Computed values

Task: estimate the PBEsol on r²SCAN geometries result for an K atom added to borophosphosilicate glass (3 B : 2 P : 14 Si) (EF − E_VBM = Eg/2) (remark: not checked against measurements; the glass is a bond-switching model).
Answer: most stable charge state 1 e

Q: What does HSE06 on r²SCAN geometries give for an extra Cs atom in amorphous Si3N4 (Fermi level at mid-gap) (remark: not checked against measurements; a learned potential made the glass; the guest binds to a flaw of the glass in some cells)?
A: The most stable charge state is 1 e.

Q: What does DD-PBE0 on r²SCAN geometries give for an extra Sb atom in OSG (SiCOH) with a methyl group on every Si (EF − E_VBM = Eg/2) (remark: not checked against measurements; the glass is a bond-switching model)?
A: The most stable charge state is 0.00 e.

Task: estimate the DD-PBE0 on r²SCAN geometries result for an interstitial Sb atom in porous organosilicate glass (SiCOH) with two methyls per three Si atoms (EF − E_VBM = Eg/2) (remark: not checked against measurements; the glass is a bond-switching model).
Answer: most stable charge state 0.00 e

Q: What does HSE06 on r²SCAN geometries give for an extra Mo atom in amorphous Zr2Al2O7 (Fermi level at mid-gap) (remark: not checked against measurements; a learned potential made the glass)?
A: The most stable charge state is 3 e.

Q: What does HSE06 on r²SCAN geometries give for sulfur interstitial at the 90° Shockley partial in elemental silicon (Fd-3m, cubic) (Burgers vector 1/6⟨112⟩, line along ⟨110⟩, glide plane (111), core structure: glide set, with the double-period reconstruction, one defect per 15.4 Å of line) (remark: not checked against measurements)?
A: The lowest-formation-energy charge state in the dislocation core, EF at midgap is 0.00 e and the most stable charge state in the bulk with the Fermi level at mid-gap is 0.00 e.

Task: estimate the r²SCAN+rVV10 on r²SCAN geometries result for an extra Sr atom in amorphous InGaZnO4 (Fermi level at mid-gap) (remark: not checked against measurements; a learned potential made the glass).
Answer: most stable charge state 2 e

Task: estimate the r²SCAN+rVV10 on r²SCAN geometries result for an extra Mg atom in organosilicate glass (SiCOH) with two methyl groups to three Si (Fermi level at mid-gap) (remark: not checked against measurements; the glass is a bond-switching model).
Answer: most stable charge state 2 e